Simulation summary

Task: estimate the PBEsol result for Zn diffusion in fcc Al (bulk) (remark: the same calculation in r2SCAN missed its lab check).
Answer: Qd, including any defect formation 1.29 eV

Q: What does RPBE//r2SCAN+rVV10 give for the reaction PH3(g) → PH2* + H* (dissociative adsorption) at the two atoms of one dimer (bare Si and bare Si) on clean Si(001)-2×1 with a lateral cell of four dimers (periodic surface cell, 1.18 nm²) (remark: r2SCAN+rVV10 missed its lab check on barriers)?
A: The activation barrier from the adsorbed state is 0.66 eV, the ETS − E(separated reactants) is -0.04 eV and the activation energy of the reverse reaction is 1.71 eV.

Q: What does HSE06 give for Sc-substituted wurtzite GaN (41.7% of all cation sites) with neighboring c-plane cation layers filled one by one (fully relaxed Ga₂₈Sc₂₀N₄₈ supercell) (remark: not checked against measurements)?
A: The longitudinal sound velocity v33^D is 7.58 km s⁻¹.

Q: What does HSE06 give for Sb on Se's site in monoclinic As2Se3 in P21/c (on the 4e site with 2 As neighbours at a mean 2.45 Å) (remark: not checked against measurements)?
A: The lowest stable net charge is -1 e.

Task: estimate the PBEsol ΔSCF on HSE06 geometries result for an O atom (bonded to 2 Si at 1.62 to 1.64 Å with an angle of 132°; 3.4 Å from the defect's centre; 1.6 Å into the Si from the interface) at a Si dangling bond (backed by three Si, a model of the Pb1 centre) (charge 0; spin moment 1 μB; 1.1 Å into the Si from the interface) in a stack of SiO2 on Si(001) (model 3) (remark: atoms' shifts narrowly missed their lab check; one small model of the interface; the mean of any spin-split line).
Answer: O 1s core-level shift relative to the same atom in the defect-free structure -0.07 eV

Q: What does RPBE ΔSCF on r2SCAN+rVV10 geometries give for a C atom (bonded to H and 2 C; C-C 1.35 to 1.46 Å; the lower in binding energy of 2 such) of gaseous 1-isopropylcyclopentadiene (iPrCpH) (molecule in isolation)?
A: The C 1s BE (vs. E_vac, one-point calibration to experiment) is 289.71 eV and the carbon 1s core-electron binding energy shift (ΔCEBE) from C bonded to 4 H in gaseous CH₄ is -1.13 eV.

Q: What does rev-vdW-DF2 give for the band of the rock of CH3 bonded to C (mixed with the C-C stretch of CH3 bonded to C; the lower in wavenumber of 2 such; one mode per cell) at the reacting site after the step EtSH → SEt* + H* (EtSH dissociates at a bond to H) on clean Ru(0001) surface (supercell cross-section 1.0 nm²) (remark: such values missed their lab check in r2SCAN+rVV10; the product may have lower forms)?
A: The harm. freq. is 941 cm^-1.

Task: estimate the r2SCAN+rVV10 result for the etch step *TiCl + *O + HF(g) + HF(g) → *TiCl-F + *O-H + HF(g) (HF splitting its H-F bond over TiCl and O, with a second HF as the proton's relay) on chlorinated rutile TiO2(110), with 2.6 terminal Cl and 2.6 bridging Cl per nm² (1.15 nm² cell) (remark: not checked against measurements; includes the strain of a crowded layer; other bonds change too; sensitive to the slab's thickness; the product isn't quite the equation's).
Answer: reaction energy from the separated reactants to the separated products -1.26 eV, reaction energy with products still adsorbed, relative to the separated reactants -1.90 eV and energy to desorb the gaseous product 0.64 eV

Task: estimate the PBE0-D3(BJ)/SMD//B3LYP-D4 result for the silicon nitride wet-etch step in which aqueous H₃O⁺ breaks the Si-N bond of the model cluster Si(OH)₃-NH₂ by acid hydrolysis (associative pathway, 6 additional explicit waters, etchant concentration 1 mol/L) (remark: this method missed its lab check; in ωB97M-V/SMD it lies below a neighboring minimum, so is no barrier from that side).
Answer: free energy of the hydrogen-transfer transition state TS2 with respect to the isolated reactants at 25 °C -14.7 kJ/mol

Task: estimate the r2SCAN result for Sc solute at the Σ5(210)[001] STGB in fcc Ir (lowest-energy site, one solute atom per 0.83 nm²).
Answer: d_min(Sc-Ir) at the Sc solute 2.86 Å, net Bader charge of the Sc solute 1.68 e and V_Vor(Sc solute) 17.5 Å3

Q: What does ωB97X-D3(BJ) give for an intermediate species in the vapor-phase ligand exchange of IrF₆ with SiH₂I₂ producing IrF₅I and SiH₂FI (quartet, whose only reacting bonds are the old Ir-F and the new Si-F)?
A: The r_Ir–F (bond cleaved in the reaction) is 2.12 Å, the MBO(Ir–F) for the bond broken during the reaction is 0.27, the r_Si–I (bond cleaved in the reaction) is 3.62 Å, the MBO(Si–I) for the bond broken during the reaction is 0.07, the r_Ir–I (bond formed during the reaction) is 5.04 Å and the Mayer bond order (MBO) of the Ir–I bond created during the reaction is 0.00.

Task: estimate the binary-encounter-Bethe (BEB) theory on Hartree-Fock orbitals with an ωB97M-V threshold result for gaseous ZnMe(SH) (name: methyl(sulfanyl)zinc) (remark: not checked against measurements).
Answer: total ionisation cross section σ_ion for 70 eV electrons 9.88 Å², total ionisation cross section σ_ion for 100 eV electrons 9.51 Å², total ionisation cross section σ_ion for 200 eV electrons 7.59 Å², total ionisation cross section σ_ion for 500 eV electrons 4.64 Å² and total ionisation cross section σ_ion for 1000 eV electrons 2.90 Å²

Q: What does HSE06 on r2SCAN+rVV10 geometries give for Al₀.₆₇Sc₀.₃₃N (wurtzite), La content 8.33% of cation sites ((0001) film, εxx = εyy = -3%, single SQS cell (Al₂₈Sc₁₆La₄N₄₈), lowest unconstrained switching pathway found, 48 f.u. switched)?
A: The theoretical band gap Eg (at the transition state) is 3.59 eV.

Task: estimate the r2SCAN+rVV10 result for a top Al atom (originally bonded to 3 O) carrying 2 CH3COO (the surface has 2 H on its O atoms) on bare α-Al2O3(0001) (1.37 nm² cell).
Answer: Bader charge of the Al atom 2.61 e, net Bader charge of all ligands -1.77 e, displacement of the Al atom away from the surface 1.09 Å, shortest Al-surface bond distance, d_min 1.81 Å and number of remaining Al–surface bonds 4

Task: estimate the HSE06 result for a tin substitutional on gallium complexed with fluorine in an interstitial position in monoclinic IGZO in P2/m (Ga and Zn ordered in rows, charge +1, spin 1/2, about Cs symmetry, nucleus: Ga with 5 O at 1.90 to 2.01 Å, 2.01 Å from the atom with the most spin) (remark: the isotropic part lacks core polarization).
Answer: A_iso(⁶⁹Ga) -119 MHz and ⁶⁹Ga anisotropic hyperfine parameter b (A∥ = a + 2b) -2.86 MHz

Task: estimate the HSE06 on r2SCAN+rVV10 geometries result for (Zn, Ti)-codoped GaN in the rocksalt structure (12.5% and 12.5% of cation sites, respectively) (σ = 0, single SQS configuration, Ga₃₆Zn₆Ti₆N₄₈) (remark: the same calculation in r2SCAN+rVV10 missed its lab check).
Answer: ΔE relative to wurtzite 697.4 meV per formula unit

Task: estimate the PW6B95-D3(BJ)//ωB97X-D3(BJ) result for the gas-phase oxidative addition Ru(dmbd)(CO)2 + Si2H6 → Ru(SiH3)2(dmbd)(CO)2 (dmbd: 2,3-dimethylbutadiene) (remark: the same calculation in ωB97M-V missed its lab check on transition metals' reaction enthalpies; the bond is only partly broken in the product).
Answer: ΔHr(T = 298 K) -139.0 kJ/mol

Task: estimate the RPBE//rev-vdW-DF2 result for Mo(CH2CHCH2)Cp(CO)2 adsorbed on Mo(110) precovered with 4.6 H per nm² (1.75 nm² cell) (remark: the same calculation in rev-vdW-DF2 missed its lab check on clean surfaces; a bond is so stretched that an adsorbate may be little more than its pieces; an adsorbed state may be short-lived; it may split as it lands).
Answer: shift in adsorption energy vs. the clean surface (positive if weaker) 0.10 eV

Task: estimate the CCSD(T)//ωB97X-D3(BJ) result for gaseous Te(NH2)2 (name: diamidotellurium) (remark: not checked against measurements).
Answer: vertical IP 8.33 eV, adiabatic ionisation energy 7.81 eV, AEA 0.20 eV and anion vertical electron detachment energy (VEDE) 1.36 eV

Task: estimate the HSE06+rVV10 on r2SCAN+rVV10 geometries result for one molybdenum atom on an unsupported 1H-MoS₂ monolayer with a pair of sulfur vacancies stacked directly above one another in the two faces (adsorption site, 79-atom periodic sheet).
Answer: highest occupied level relative to vacuum on the atom side -5.83 eV and lowest unoccupied level relative to vacuum on the atom side -4.33 eV

Q: What does r2SCAN give for a silicon substitutional on ruthenium in B2 ruthenium aluminide (remark: not checked against measurements)?
A: The one third of the trace of the isotropic elastic dipole tensor, Tr(P)/3 (positive if the defect expands the lattice) is 1.6 eV.

Task: estimate the LAK with a full core hole on r2SCAN geometries result for an O atom (neighbours Ga at 1.83 Å (which has 4 O), Ga at 1.86 Å (5 O), Zn at 2.11 Å (5 O); 3.39 Å from the defect) at an O vacancy (charge 0; the missing O was bonded to 2 In and 2 Zn; nearest metals In at 2.0 Å, In at 2.2 Å, Zn at 2.6 Å, Zn at 3.1 Å and In at 3.7 Å) in amorphous mixed oxide of indium, gallium and zinc in the atomic proportions 2:1:2 (smeared by 1 eV, energy axis anchored to the peak position measured for ZnO) (remark: such values missed their lab check; a learned potential made the glass; it may ionize in a larger cell).
Answer: oxygen K-edge XAS onset (0.25 Mb cross-section threshold) 532.43 eV, E_centroid (O K-edge XAS, 528–548 eV) 538.47 eV, O K-edge XAS peak position (1st of 2 peaks) 534.7 eV and photon energy of O K-edge absorption peak 2 of 2 537.5 eV

Task: estimate the r2SCAN on r2SCAN+rVV10 geometries result for the reaction Si-C + NH3 → Si-NH2 + H-C of one molecule with one Si-C bond in hydrogenated amorphous silicon carbonitride (SiCN:H) with 39% H (modelled as Si36N22C28H54) (at one 1.9 Å bond picked as typical, with the attacked Si bonded to 1 N and 3 C, and the leaving C to 1 H and 3 Si at angles of 104°, 110° and 121° to the bond) (remark: the same calculation in r2SCAN+rVV10 missed its lab check on reaction energies; the glass is a bond-switching model).
Answer: ΔE_rxn (vs. free molecule + empty glass, negative = favourable) 1.97 eV

Q: What does ωB97X-D3(BJ) give for gaseous Al(OOH)F2?
A: The molecular dipole moment is 2.47 D.